DFT results

Compound & Space group & Case & Method & Remark & Result \\
\hline
BiInS2 & R3m & - & r²SCAN+rVV10 & - & exfoliation energy 23.1 meV/Å²; exfoliation energy 80 meV/atom; exfoliation energy without relaxing the layer 28.2 meV/Å²; exfoliation energy from a better stacking 24.8 meV/Å² \\
scheelite-type zirconium orthosilicate & - & F-for-O substitution, in the growth limit that most favours this defect & r²SCAN with HSE06 band edges & further charges may be stable & formation energy with Fermi level in mid gap -0.21 eV \\
ScAt3 & C2/m & - & r²SCAN+rVV10 & One compound that might be among its lowest competing phases, Sc12At25 (structure by analogy, space group P-1, with 74 atoms in its primitive cell), went uncalculated, so the energy above the hull may be too low & energy above hull 0.0 meV/atom \\
CaMgOS & Pca21 & (010) surface, ending in CaS over MgO, from the bulk band edges & r²SCAN & - & electron affinity 1.92 eV \\